First-principles data

MnCdS2 (Cm, no. 8) / DFT (PBEsol) / formation enthalpy: -0.55 eV per atom
Re2ScSiC (Cmcm, no. 63) / DFT (PBE) (remark: doubtful: it includes the strain energy of another functional's geometry) / formation enthalpy: -0.34 eV per atom
Al3Sb2P (Cmc2_1, no. 36) / DFT (PBEsol) / formation enthalpy: -0.24 eV per atom
WGaN2 (P6_3/mmc, no. 194) / WC (remark: doubtful: it includes the strain energy of another functional's geometry) / formation enthalpy: -0.40 eV per atom
Cs2BrI (P4/mmm, no. 123) / RPBE / formation enthalpy: -1.66 eV per atom
VHf2CN2 (I4mm, no. 107) / DFT (PBEsol) (remark: not the ground state) / formation enthalpy: -1.36 eV per atom
Au5Ba (P6/mmm, no. 191) / DFT (PBEsol) / formation enthalpy: -0.41 eV per atom
Hf4CN2 (Cmme, no. 67) / revTPSS (remark: doubtful: it includes the strain energy of another functional's geometry) / formation enthalpy: -1.39 eV per atom
TaHfN2 (R3m, no. 160) / DFT (PBEsol) / formation enthalpy: -1.22 eV per atom
NbTi3O8 (C2/m) / optB86b-vdW (remark: doubtful: it includes the strain energy of another functional's geometry) / formation enthalpy: -3.10 eV per atom
NbScS4 (I-4, no. 82) / r2SCAN+D3(BJ) / formation enthalpy: -1.33 eV per atom
MgCdSe2 (R3m) / DFT (r2SCAN) (remark: doubtful: it includes the strain energy of another functional's geometry) / formation enthalpy: -1.09 eV per atom
In3Ag5Au4 (P3m1, no. 156) / vdW-DF-cx / formation enthalpy: -0.11 eV per atom
NiFeGe2 (Pmc2_1, no. 26) / WC (remark: doubtful: it includes the strain energy of another functional's geometry) / formation enthalpy: -0.24 eV per atom
Co2RhTa (P4/mmm, no. 123) / r2SCAN+rVV10 / formation enthalpy: -0.25 eV per atom
Be3CuO4 (Amm2) / DFT (r2SCAN) (remark: doubtful: it includes the strain energy of another functional's geometry) / formation enthalpy: -2.28 eV per atom